Within CAM-B3LYP+SOC, TlLuTe2 (P63/mmc) is found to have an average volume per atom of 35.1 Å³/atom.
ordered Ba2.5Sr0.5LaIn4 (#139) was studied in HSE06, where its average volume per atom equals 36.1 Å³/atom.
Within rev-vdW-DF2, CdPb3Zn2O6 (#35) is found to have an average volume per atom of 17.5 Å³/atom.
Hf3SSeTe4 (P3m1) (at 8 GPa) was studied in rev-vdW-DF2, where its average volume per atom equals 23.5 Å³/atom.
Within PBEsol, Mg2RhAl3 (#166) (at 5 GPa) is found to have an average volume per atom of 15.8 Å³/atom.
Ag5Pd3Al (#44) was studied in PBEsol, where its average volume per atom equals 15.6 Å³/atom.
Within HSE06, tetragonal SrHfO3 (I4/mcm) (-1.5% uniaxial strain along [110]) is found to have an average volume per atom of 13.4 Å³/atom.
Within r2SCAN, Y2CoGa8 (#123) is found to have an average volume per atom of 17.7 Å³/atom.
Within GFN1-xTB (tight binding), SnSi2 (#53) is found to have an average volume per atom of 24.9 Å³/atom.
InGa3Al4Sb8 (R3m) was studied in r2SCAN, where its average volume per atom equals 30.0 Å³/atom.
SiC7 (#8) was studied in AM05, where its average volume per atom equals 6.8 Å³/atom.
ScCuHfSe4 (Imma) was studied in MACE-MPA-0+D3(BJ) (machine-learned potential), where its average volume per atom equals 22.5 Å³/atom.